NiGeTeO6(210) surface (P4_2nm)
functional: r2SCAN+U
remark: may be polar
surface energy σ: 1.44 J m⁻²

Rh2ZrSi(021) surface (Cmcm)
functional: r2SCAN
surface energy σ: 2.21 J m⁻²

hafnium orthosilicate(310) surface (I4_1/amd)
functional: r2SCAN
surface energy σ: 1.40 J m⁻²

Cd4Al6O12Te (I-43m), (321) surface
functional: r2SCAN
remark: may be polar
surface energy σ: 1.35 J m⁻²

V3MoO6(11-20) surface (R3)
functional: r2SCAN+rVV10
surface energy σ: 1.86 J m⁻²

Ga2AlAsSe3(1-10) surface (P1)
functional: r2SCAN
remark: may be polar
surface energy σ: 0.59 J m⁻²

Ag2ZnSiS4(032) surface (Pc)
functional: r2SCAN
remark: perhaps lowered by a distortion
surface energy σ: 0.36 J m⁻²

Gd2ZrO5(011) surface (Cmcm)
functional: r2SCAN
surface energy σ: 1.03 J m⁻²

Pb6S5 (C2/m), (131) surface
functional: r2SCAN+rVV10
surface energy σ: 0.34 J m⁻²

CoAsS (Pca21), (100) surface, no spin
functional: r2SCAN+rVV10
surface energy σ: 1.46 J m⁻²

ScAsTe(210) surface (Pnma)
functional: r2SCAN+D4
surface energy σ: 0.82 J m⁻²

ThCo2Ga3 (P6/mmm), (11-21) surface
functional: r2SCAN
surface energy σ: 1.34 J m⁻²

BaLaCuO2(BO3) (P4bm), (100) surface
functional: r2SCAN
surface energy σ: 1.02 J m⁻²

Cu2SnTeS2(011) surface (Imm2)
functional: r2SCAN
surface energy σ: 0.31 J m⁻²

BaSrMgAs2(130) surface (Cmc2_1)
functional: r2SCAN+rVV10
surface energy σ: 0.77 J m⁻²

In4SbSe3(101) surface (I4/mmm)
functional: r2SCAN+rVV10
surface energy σ: 0.51 J m⁻²

MgSn2O3(100) surface (Cmcm)
functional: r2SCAN+rVV10
surface energy σ: 0.22 J m⁻²

Mg5Ga6(131) surface (Cmmm)
functional: r2SCAN
surface energy σ: 0.75 J m⁻²

HgCd2S3(13-3) surface (Cc)
functional: r2SCAN+rVV10
surface energy σ: 0.51 J m⁻²

SrNi2F6(11-22) surface (P-31m)
functional: r2SCAN
surface energy σ: 0.67 J m⁻²

LiPrSb(001) surface (P4/nmm)
functional: r2SCAN
surface energy σ: 0.74 J m⁻²

Hg2CdTe2Se(010) surface (Cmc2_1)
functional: r2SCAN+rVV10
surface energy σ: 0.28 J m⁻²

Ag2SiTe2Se (Cmc21), (010) surface
functional: r2SCAN+rVV10
surface energy σ: 0.31 J m⁻²

CuGaSeS (Cc), (20-1) surface
functional: r2SCAN
surface energy σ: 0.48 J m⁻²

ZnAuGaSe3(112) surface (Cm)
functional: r2SCAN+rVV10
surface energy σ: 0.38 J m⁻²

TiSnS2(01-12) surface (R-3m)
functional: r2SCAN
surface energy σ: 0.42 J m⁻²

InSbTe3 (P2/m), (001) surface
functional: r2SCAN+rVV10
surface energy σ: 0.16 J m⁻²

Hf2V2C3(101) surface (C2/m)
functional: r2SCAN
surface energy σ: 2.38 J m⁻²

CsZnI3(130) surface (Cmc2_1)
functional: r2SCAN+rVV10
remark: perhaps lowered by a distortion
surface energy σ: 0.18 J m⁻²

YHf3N4(10-11) surface (P6_3/mmc)
functional: r2SCAN
surface energy σ: 2.09 J m⁻²

Mg2Ni3Zn(11-22) surface (P6_3/mmc), no spin
functional: r2SCAN
surface energy σ: 1.61 J m⁻²

Te2O5 (P21), (101) surface
functional: r2SCAN+rVV10
surface energy σ: 0.85 J m⁻²